DFT results

We ran HSE06 on r2SCAN+rVV10 geometries on P21/c-phase HfO₂ with 12.5% of the cation sites taken by Al and 6.25% of the anion sites taken by F (stress-free, one quasi-random Hf28Al4O60F4 cell) (remark: not checked against measurements; a more distorted form of the stress-free polar phase is lower) and found that its energy of the highest filled state with respect to the polar Pca2_1 phase's, with the anions as the alignment reference is 0.02 eV and its ΔE_CBM vs polar Pca21 phase (anion alignment) is -0.21 eV.
We ran HSE06 on r2SCAN+rVV10 geometries on nonpolar orthorhombic Pbcn HfO₂ co-doped with 12.5% Y on the cation sublattice and 6.25% F on the anion sublattice (stress-free, one quasi-random Hf28Y4O60F4 cell) (remark: not checked against measurements) and found that its energy of the highest filled state with respect to the polar Pca2_1 phase's, with the anions as the alignment reference is -0.33 eV and its ΔE_CBM vs polar Pca21 phase (anion alignment) is 0.30 eV.
We ran HSE06 on r2SCAN+rVV10 geometries on antipolar orthorhombic (Pbca) ZrO2 with Be on 6.25% of the cation sites and compensating vacancies on 3.12% of the O sites (stress-free, one quasi-random Zr30Be2O62 cell) (remark: not checked against measurements) and found that its energy of the highest filled state with respect to the polar Pca2_1 phase's, with the anions as the alignment reference is -0.01 eV and its ΔE_CBM vs polar Pca21 phase (anion alignment) is 0.07 eV.
When Te-substituted HfO₂ (monoclinic, P21/c) with a Te cation fraction of 3.12% (stress-free, one quasi-random Hf31TeO64 cell) is calculated with HSE06 on r2SCAN+rVV10 geometries (remark: not checked against measurements), the energy of the highest filled state with respect to the polar Pca2_1 phase's, with the anions as the alignment reference is -0.06 eV and the ΔE_CBM vs polar Pca21 phase (anion alignment) is -0.25 eV.
When non-polar orthorhombic (Pbcn) HfO2 with La on 12.5% of the cation sites and compensating vacancies on 3.12% of the O sites (stress-free, one quasi-random Hf28La4O62 cell) is calculated with HSE06 on r2SCAN+rVV10 geometries (remark: not checked against measurements), the energy of the highest filled state with respect to the polar Pca2_1 phase's, with the anions as the alignment reference is -0.26 eV and the ΔE_CBM vs polar Pca21 phase (anion alignment) is -0.77 eV.
We ran HSE06 on r2SCAN+rVV10 geometries on the tetragonal (P42/nmc) phase of ZrO₂ doped with Sb on 18.8% of cation sites, with 4.69% of the O sites vacant for charge compensation (stress-free, one quasi-random Zr26Sb6O61 cell) (remark: not checked against measurements; the tetragonal cell is distorted, and is tetragonal only on average) and found that its energy of the highest filled state with respect to the polar Pca2_1 phase's, with the anions as the alignment reference is -0.14 eV and its ΔE_CBM vs polar Pca21 phase (anion alignment) is 0.48 eV.
We ran HSE06 on r2SCAN+rVV10 geometries on monoclinic (P21/c) ZrO2 with Si on 6.25% of the cation sites and uncompensated vacancies on 3.12% of the O sites (stress-free, one quasi-random Zr30Si2O62 cell) (remark: not checked against measurements) and found that its energy of the highest filled state with respect to the polar Pca2_1 phase's, with the anions as the alignment reference is 0.00 eV and its ΔE_CBM vs polar Pca21 phase (anion alignment) is -0.25 eV.
We ran HSE06 on r2SCAN+rVV10 geometries on tetragonal (P42/nmc) Hf0.5Zr0.5O2 with Mn on 3.12% of the cation sites and compensating vacancies on 1.56% of the O sites (stress-free, one quasi-random Zr16Hf15MnO63 cell) (remark: not checked against measurements) and found that its energy of the highest filled state with respect to the polar Pca2_1 phase's, with the anions as the alignment reference is -0.27 eV and its ΔE_CBM vs polar Pca21 phase (anion alignment) is 0.43 eV.
When tetragonal P42/nmc HfO₂ with Gd and Ta substituting 3.12% and 3.12% of the cations, respectively (stress-free, one quasi-random Hf30GdTaO64 cell) is calculated with HSE06 on r2SCAN+rVV10 geometries (remark: not checked against measurements; 4f levels left out), the energy of the highest filled state with respect to the polar Pca2_1 phase's, with the anions as the alignment reference is -0.14 eV and the ΔE_CBM vs polar Pca21 phase (anion alignment) is 0.15 eV.
When Bi:HfO₂ in the non-polar Pbcn phase, with Bi on 6.25% of cation sites and compensating V_O on 1.56% of O sites (stress-free, one quasi-random Hf30Bi2O63 cell) is calculated with HSE06 on r2SCAN+rVV10 geometries (remark: not checked against measurements), the energy of the highest filled state with respect to the polar Pca2_1 phase's, with the anions as the alignment reference is -0.29 eV and the ΔE_CBM vs polar Pca21 phase (anion alignment) is 0.23 eV.
We ran HSE06 on r2SCAN+rVV10 geometries on monoclinic P21/c ZrO₂ co-doped with Gd (12.5%) and Ta (12.5%) on the cation sublattice (stress-free, one quasi-random Zr24Gd4Ta4O64 cell) (remark: not checked against measurements; 4f levels left out) and found that its energy of the highest filled state with respect to the polar Pca2_1 phase's, with the anions as the alignment reference is -0.04 eV and its ΔE_CBM vs polar Pca21 phase (anion alignment) is -0.24 eV.
When (Al,Ge):Hf₀.₅Zr₀.₅O₂, tetragonal P42/nmc, 6.25% Al plus 3.12% Ge cation-site substitution with compensating vacancies on 1.56% of O sites (stress-free, one quasi-random Zr15Hf14Al2GeO63 cell) is calculated with HSE06 on r2SCAN+rVV10 geometries (remark: not checked against measurements; the tetragonal cell is distorted, and is tetragonal only on average), the energy of the highest filled state with respect to the polar Pca2_1 phase's, with the anions as the alignment reference is 0.02 eV and the ΔE_CBM vs polar Pca21 phase (anion alignment) is 0.40 eV.
When P42/nmc tetragonal HfO₂ containing 6.25% carbon on the metal sites (stress-free, one quasi-random Hf30C2O64 cell) is calculated with HSE06 on r2SCAN+rVV10 geometries (remark: not checked against measurements; the tetragonal cell is distorted, and is tetragonal only on average), the energy of the highest filled state with respect to the polar Pca2_1 phase's, with the anions as the alignment reference is -0.07 eV and the ΔE_CBM vs polar Pca21 phase (anion alignment) is 0.06 eV.
We ran HSE06 on r2SCAN+rVV10 geometries on C-substituted Hf₀.₅Zr₀.₅O₂ (monoclinic, P21/c) with a C cation fraction of 12.5% (stress-free, one quasi-random Hf14Zr14C4O64 cell) (remark: not checked against measurements) and found that its energy of the highest filled state with respect to the polar Pca2_1 phase's, with the anions as the alignment reference is 0.72 eV and its ΔE_CBM vs polar Pca21 phase (anion alignment) is 0.11 eV.
When P21/c-phase Hf₀.₅Zr₀.₅O₂ with 3.12% of the cation sites taken by Ga and 1.56% of the anion sites taken by F (stress-free, one quasi-random Zr16Hf15GaO63F cell) is calculated with HSE06 on r2SCAN+rVV10 geometries (remark: not checked against measurements), the energy of the highest filled state with respect to the polar Pca2_1 phase's, with the anions as the alignment reference is 0.05 eV and the ΔE_CBM vs polar Pca21 phase (anion alignment) is -0.28 eV.
When ZrO₂ in the antipolar orthorhombic Pbca structure with a non-compensated O vacancy content of 3.12% (per O site) (stress-free, Zr32O62 cell) is calculated with HSE06 on r2SCAN+rVV10 geometries (remark: not checked against measurements), the energy of the highest filled state with respect to the polar Pca2_1 phase's, with the anions as the alignment reference is 0.14 eV and the ΔE_CBM vs polar Pca21 phase (anion alignment) is -0.15 eV.